With G0W0@ωB97X-D3(BJ)//ωB97X-D3(BJ), we obtain for gaseous HfMeF (name: fluoro(methyl)hafnium) (remark: not checked against measurements; the spin-orbit correction may lower a closed shell slightly too much) a binding energy of occupied level 7 (counted from the highest, with levels of like energy grouped) of 22.0 eV and a binding energy of occupied level 8 (counted from the highest, with levels of like energy grouped) of 35.1 eV. With HISS + transition-state theory with r2SCAN prefactors, we obtain for interstitial oxygen in amorphous gallium zinc oxide (Ga:Zn = 1:1) (mean of the values at the individual sites) (remark: a learned potential made the glass; not checked against measurements; a lower hop is often missed; leaves out hops that are too fast for the theory, which lowers the mean) a log10 of the lowest-barrier hop's rate per second (charge -2, the spare oxide ion moves on, at 100 °C) of -0.1, a log10 of the lowest-barrier hop's rate per second (charge -2, the spare oxide ion moves on, at 250 °C) of 3.7 and a log10 of the lowest-barrier hop's rate per second (charge -2, the spare oxide ion moves on, at 400 °C) of 5.7. With PW6B95-D3(BJ)//ωB97X-D3(BJ), we obtain for the product complex of the gas-phase abstraction Ni(tmeda)Cl2 + F → Ni(CH3N(CH3)CH2CHN(CH3)CH3)Cl2 + HF (doublet; tmeda: tetramethylethylenediamine) (remark: not checked against measurements; spin-contaminated) an enthalpy at 298 K relative to the separated reactants of -257.2 kJ/mol. With HSE06, we obtain for the B–vacancy complex (B_Si–V_Si) in 4H-silicon carbide [No. 186] (global-minimum configuration found for each charge state) (remark: the spin is unsure; the pair may not be bound; not checked against measurements) a relaxation volume (charge -2, Fermi level at the valence band top) of -3.5 Å³, a relaxation volume (charge -2, Fermi level at the conduction band bottom) of -4.2 Å³, a slope of the formation energy with tensile biaxial strain in the (001) plane (charge -2, Fermi level at the valence band top) of 141 meV/%, a slope of the formation energy with tensile strain under uniaxial stress along [100] (charge -2, Fermi level at the valence band top, minimum over orientations) of 27 meV/% and a slope of the formation energy with tensile strain under uniaxial stress along [100] (charge -2, Fermi level at the valence band top, maximum over orientations) of 83 meV/%. Calculations on Mn_4 supported on non-terminated Si(100) with a p(2×2) buckled-dimer structure (unreacted with the surface) with PBEsol (remark: the same calculation in r2SCAN+rVV10 missed its lab check; an atom lies within the surface; the heaped form may be barely stable, or a saddle; its magnetic state differs between methods; the flat form isn't level) yield an energy of the heaped or upright form less the flat-lying form of 0.02 eV. Calculations on the reaction Al-N + H2S → Al-SH + H-N of one molecule with one Al-N bond in AlN with an amorphous structure (at one representative 1.97 Å Al–N bond, attacked Al coordinated by 4 N, leaving N by 4 Al at 89°, 107° and 112° to that bond) with PBE0-D3(BJ) on r2SCAN+rVV10 geometries (remark: a learned potential made the glass) yield a computed gap of the cell at Γ (before the molecule comes) of 4.14 eV. Calculations on an O atom (bonded to 2 In and 1 Ga; 3.54 Å from the defect) at interstitial H (charge +1; as a hydroxyl; nearest metals Ga at 2.4 Å, Ga at 2.5 Å, Ga at 2.5 Å, Ga at 2.6 Å and In at 3.2 Å) in amorphous In-Ga-O with In:Ga = 1:1 with LAK on r2SCAN geometries (remark: such values missed their lab check; a learned potential made the glass) yield a quadrupole coupling C_Q of ¹⁷O of 6.62 MHz. With HSE06 on r2SCAN geometries, we obtain for S on N's site at the perfect basal screw dislocation in GaN [P63mc] (Burgers vector 1/3⟨11-20⟩, line along ⟨11-20⟩, core structure: shuffle set, in the middle of a six-membered ring, one defect per 12.7 Å of line) (remark: the same calculation in r2SCAN missed its lab check in Si) a binding energy to the dislocation (positive if they attract, charge +1) of 0.98 eV. With harmonic transition-state theory on rev-vdW-DF2, we obtain for the dissociation of SiF3N(CH3)2* into SiF2N(CH3)2* and F* on the Si-terminated HfSi(210) surface (lattice parameters b < c < a) (remark: this method missed its lab check on barriers; the barrier may be too low, as DFT didn't follow the whole path; DFT didn't follow the whole path) a log10 of the forward rate constant in s⁻¹ (200 °C) of 9.8, a log10 of the forward rate constant in s⁻¹ (300 °C) of 10.2, a log10 of the forward rate constant in s⁻¹ (400 °C) of 10.4, a log10 of the backward rate constant in s⁻¹ (300 °C, per site at unit coverages) of 1.9 and a log10 of the reaction probability per collision from the gas (300 °C) of -0.4. With LAK on r2SCAN geometries, we obtain for an O atom (bonded to 2 In and 1 Zn at 1.93 to 2.14 Å) in amorphous In-Zn oxide (In:Zn = 5:1) (defect-free, quenched sample 4) (remark: such values missed their lab check; a learned potential made the glass) a quadrupole coupling C_Q of ¹⁷O of 1.65 MHz. Calculations on a Ga atom (bonded to 4 O at 1.81 to 1.89 Å) in amorphous In-Ga oxide (In:Ga = 1:5) (defect-free, quenched sample 8) with r2SCAN with semicore states (remark: such values missed their lab check; a learned potential made the glass) yield a quadrupole coupling C_Q of ⁷¹Ga of 14.5 MHz. With optB88-vdW on rev-vdW-DF2 geometries, we obtain for an ordered monolayer of the thiol C8H18S (R-SH → RS* + ½ H2, R = octyl) on bare Re(0001) surface (4.36 molecules per square nanometre, with 2 in the computational cell) (remark: this kind of calculation missed its lab check; such changes were mostly too negative; noisy by about 0.05 eV) a change in work function on coating of -1.85 eV. Calculations on the reaction CH3CH* + O* → CH3C* + OH* on Rh(100) with harmonic transition-state theory on optB88-vdW//rev-vdW-DF2 (remark: the same calculation in rev-vdW-DF2 missed its lab check on barriers) yield a log10 of the forward rate constant in s⁻¹ (200 °C, per site at unit coverages) of 6.7, a log10 of the forward rate constant in s⁻¹ (300 °C, per site at unit coverages) of 7.7, a log10 of the forward rate constant in s⁻¹ (400 °C, per site at unit coverages) of 8.4 and a log10 of the backward rate constant in s⁻¹ (300 °C, per site at unit coverages) of 0.7. Calculations on Fe on C's site in Ti3SiC2 [P63/mmc] with r2SCAN yield a Bader charge of Fe of -1.08 e, a magnetic moment of Fe of 0 μB, a relaxation volume of 11.4 Å³, a shortest Fe-Ti distance of 2.10 Å and a shortest Fe-Si distance of 2.55 Å. With LAK on r2SCAN geometries, we obtain for an O atom (bonded to 2 Ga and 1 Zn at 1.85 to 1.87 Å) in amorphous In-Ga-Zn-O (In:Ga:Zn = 1:4:1) (defect-free, melt-quenched sample 7) (remark: such values missed their lab check; a learned potential made the glass) a quadrupole coupling C_Q of ¹⁷O of 3.88 MHz. With r2SCAN+rVV10, we obtain for Cd_W point defect in suspended monolayer 2H-WS2 (remark: not checked against measurements) a formation energy when neutral (from hcp Cd and bcc W) of 5.69 eV. With HSE06, we obtain for C replacing O, plus added H, near the interface of an amorphous HfO2 layer on amorphous InGa3Zn2O8 (distance from interface 1 into the amorphous HfO2: 0.1 Å) (remark: one site in one model; this method missed its lab check) an isotropic C-13 hyperfine coupling of the atom with the most spin (charge state 0) of 105.7 MHz. Calculations on three-step thermal ALD of HfN with HfBr4, H2 and NH3 pulses, in that order, on HfN(100) with mixed Hf–N termination (doses: 10 Pa for 2 s then 100 Pa for 10 s then 100 Pa for 10 s, with 5 s purges) with a mean-field microkinetic model on optB88-vdW//rev-vdW-DF2 (worse than guessing on published processes) (remark: this model missed its lab check; the model lacks some of a nitride's states, so a lack of growth may be false; no growth of HfN; that may be false, as this functional puts deposition too far uphill) yield a net Hf growth per cycle (100 °C) of 0.00 atoms/nm², a net N growth per cycle (100 °C) of 0.0054 atoms/nm², a net Hf growth per cycle (200 °C) of 0.00 atoms/nm², a net N growth per cycle (200 °C) of 0.00 atoms/nm², a net Hf growth per cycle (300 °C) of 0.00 atoms/nm² and a net N growth per cycle (300 °C) of 0.00 atoms/nm². With RPBE on r2SCAN geometries, we obtain for an extra Na atom in amorphous Pd80Si20 (relaxed from the largest voids, mean over sites) (remark: the same calculation in r2SCAN missed its lab check; a learned potential made the glass; single hops understate the barrier to diffusion) a barrier of the easiest single hop of 0.86 eV. With r2SCAN on r2SCAN+rVV10 geometries, we obtain for a C atom (bonded to 3 H and B, and to Al of the surface) of intact adsorbed BMe3 on bare α-Al2O3 (0001) substrate (coverage = 0.73/nm2) a Bader charge of C (ground state) of -0.80 e, a Bader charge of C (with the core hole, counting its charge) of -1.44 e and an adsorbate's gain of Bader electrons with the core hole (which overstates the charge transfer) of 0.13. With r2SCAN+rVV10, we obtain for an O DB with two Al back bonds near the amorphous Al2O3/monolayer MoS2 interface (1.6 Å into the amorphous Al2O3 from interface 1, total charge 0, reaction: O-H + H′2 → O-H′ + HH′) (remark: one path at one site in one model; an end point may not be fully relaxed; not checked against measurements) an energy of the final state relative to the neutral passivated site alone and H2 in the gas of -0.13 eV. Calculations on diffusion of the interstitial F along the (112)[1-10] symmetric tilt grain boundary in θ-CuAl2 with r2SCAN (remark: not checked against measurements) yield a migration barrier (along [1-10]) of 1.68 eV, a migration barrier (along [11-1]) of 1.54 eV, a migration barrier in the easiest direction minus the bulk's of 1.28 eV and a migration barrier in the easiest direction minus the bulk's, plus the segregation energy of 0.91 eV. With PBEsol, we obtain for the band of the O-H stretch of hydrogen-bonded OH bonded to Hf and Si (one mode per cell) at the reacting site before the step O-HfCl3* + iPrOH → O-HfCl2(OiPr)* + HCl (earlier: HfCl4 binds at O-H and loses Cl as HCl) on hydroxylated α-cristobalite SiO2(101) (single silanols, 4.9 OH/nm²) (supercell cross-section 1.6 nm²) (remark: not checked against measurements; rough, from few k-points) an infrared intensity (per cell, summed over both in-plane directions) of 920 km/mol. With PBEsol on rescaled r2SCAN geometries, we obtain for an isolated 0.8 nm thick (100) slab of purple plague [No. 225] (5 atomic planes thick, aluminum outermost on each side) (remark: not checked against measurements) an excess energy over the bulk crystal (0 K, surplus atoms referred to Al metal) of 0.466 eV/atom and an excess energy per nominal surface area (0 K, surplus atoms referred to Al metal) of 1.66 J/m².